Ta2WMoSi8 (Cmm2), (010) surface, 12.0 Å film | DFT (PBE) | mean distance to the nearest neighbour: 2.563 Å | distance between the film's outermost nuclei: 10.46 Å | shortest distance between two atoms: 2.512 Å
Al6As4PSb (Cm), Ge substituting for Al (site 5 of 6), 1 in 12 | DFT (PBE) | substitution energy: 1.41 eV
Sr2BiNbO6 (No. 87) | DFT (PBEsol) | electron effective mass: 0.57 electron masses
ZnI2, S replacing I (S_I) in a sheet, substituted fraction x = 1/24 | DFT (PBEsol) | ionization energy: 5.92 eV
Na6O2BrCl (No. 225), neutral Br vacancy defect (Vac_Br), 40-atom supercell | DFT (PBE) (remark: doubtful: the moment doesn't fit the electron count, so bands are partly filled on this k-mesh) | net spin moment of the cell: 0.750 μB | largest spin moment on one atom: 0.049 μB
CoFe (No. 166), (11-20) facet, t_film = 6.3 Å | DFT (PBE) | work function: 4.24 eV
AgCuAl2 (No. 44), (100) facet, t_film = 8.7 Å | EAM (force field) | surface energy: 1.28 J/m²
NbP2O7 (No. 205), Bi replacing Nb (Bi_Nb), substituted fraction x = 1/4 | DFT (PBEsol) (remark: doubtful) | density of states within about 0.4 eV of the Fermi level: 0.252 states/eV per atom
Sc3AlIn2N6 (No. 8) | DFT (r2SCAN) | formation energy: -1.25 eV per atom
layered hexagonal AlN, O replacing N (O_N), substituted fraction x = 1/24 | WC (remark: doubtful) | net spin moment of the cell: 0.000 μB | largest spin moment on one atom: 0.000 μB
In4PN3 (No. 215), Ge replacing P (Ge_P), substituted fraction x = 1/4 | PET-OMat-S (machine-learned potential) | substitution energy: 2.01 eV
TiSnS2Se2 (No. 6), 2D sheet, 3 ML | PBE+D3(BJ) | mean distance to the nearest neighbour: 2.505 Å | height between the outermost atoms: 14.86 Å | mean spacing of the layers: 5.920 Å
HfGe2SiO8 (No. 6) | DFT (LDA) | calculated band gap: 1.77 eV
Zn3S2Se (No. 156), neutral Se vacancy defect (Vac_Se) (site 2 of 2), 36-atom supercell | DFT (r2SCAN) | calculated widest gap near the Fermi level: 1.987 eV | calculated gap between filled and empty levels: 1.987 eV
SnGe (No. 216), In replacing Sn (In_Sn), substituted fraction x = 1/16 | DFT (PBE) | lattice constant a: 6.203 Å | mean distance from the doped site to its 4 nearest neighbours: 2.661 Å | change in volume per atom: -0.139 %
MoSeTe (No. 164), 2D sheet, 3 ML | DFT (r2SCAN) (remark: doubtful) | ionization energy: 4.34 eV
Hg3Li (P63/mmc), (0001) surface, 9.6 Å film | DFT (PBEsol) | work function: 3.96 eV
TaNb3Ru4 (No. 65) | DFT (PBEsol) | density of states within about 0.2 eV of the Fermi level: 0.851 states/eV per atom | shear modulus (Hill average): 94.22 GPa | Young's modulus (Hill average): 252.1 GPa
Ge4SSe3 (Pm) | r²SCAN+rVV10 | formation energy: -0.23 eV per atom
Zr3O (P6322) | DFT (r2SCAN) | density of states within about 0.4 eV of the Fermi level: 0.613 states/eV per atom
K4Ag2NbVS8 (No. 22) | DFT (PBE) | hole mass (harmonic mean over directions): 1.565 m_e | energy of mixing from K2AgVS4 and K2AgNbS4 in the Fddd structure: 0.795 meV/atom
FeCoB (No. 46), (010) facet, t_film = 7.5 Å | WC | work function: 3.49 eV
corundum-type In2O3, (0001) facet, t_film = 4.9 Å | DFT (PBE) | surface energy: 1.06 J/m²
SnGeS2 (No. 11) | rev-vdW-DF2 | lattice constant a: 4.305 Å | lattice constant b: 3.857 Å | lattice constant c: 11.02 Å | density: 4.636 g/cm³ | mean distance to the nearest neighbour: 2.520 Å | β of the conventional cell: 90.31 °